Simulation summary

RPBE on r2SCAN geometries predicts that Au on Si's site in NbSi2 (space group P6222) (rich limits set by the pure elements or spontaneous vacancies, ignoring other compounds) (remark: not checked against measurements) has an Au impurity formation energy in the Nb-rich limit, referenced to bulk Au of 0.84 eV and an Au impurity formation energy in the Si-rich limit, referenced to bulk Au of 1.63 eV.
PBEsol + harmonic transition-state theory on rescaled r2SCAN geometries and vibrations predicts that diffusion of interstitial S in titanium trialuminide (space group I4/mmm) (fast-diffusion direction, which lies in the (001) plane, H₂S/H₂ atmosphere at 1 bar per gas, dilute-limit model excluding compound formation) (remark: not checked against measurements; one saddle of the network is mostly a move of host atoms, with an assumed prefactor) has a log₁₀ of the permeability Φ (atoms m⁻¹ s⁻¹) at 100 °C of -14.7, a log₁₀ of the permeability Φ (atoms m⁻¹ s⁻¹) at 400 °C of 0.4 and a log₁₀ of the permeability Φ (atoms m⁻¹ s⁻¹) at 800 °C of 7.6.